First-principles data

* non-crystalline InGaZnO₄, Zn atom (bonded to 4 O; 2.07 Å from the defect) at an O vacancy (charge +2; the missing O was bonded to 1 Ga and 3 Zn; nearest metals Zn at 2.1 Å, Zn at 2.1 Å, Ga at 2.1 Å, Zn at 2.3 Å and Ga at 3.1 Å): HSE06 on r2SCAN geometries (remark: such values missed their lab check; a learned potential made the glass; the sign means little, as η is near 1) quadrupole coupling C_Q of ⁶⁷Zn -23.4 MHz
* gaseous MoSCl⁻, quintet, anion of: chlorosulfidomolybdenum: ωB97X-D3(BJ) zero-point energy 0.055 eV
* CH₃C(CH₂)OH adsorbed on NiSi(111) exposing both Ni and Si atoms: r2SCAN+rVV10//rev-vdW-DF2 (remark: the same calculation in rev-vdW-DF2 missed its lab check) adsorption energy (negative if bound) -2.09 eV, formation energy (against CH4(g), H2O(g) and H2(g)) 1.64 eV
* Mo(110) with one top-layer Mo atom replaced by Al: r2SCAN+rVV10 on rescaled rev-vdW-DF2 geometries (remark: the same calculation in rev-vdW-DF2 missed its lab check on pure metals) substitution energy (Al taken from solid Al, Mo returned to solid Mo) -1.41 eV, segregation energy (from the like site 4.4 Å deep, negative if this site is favored) -0.78 eV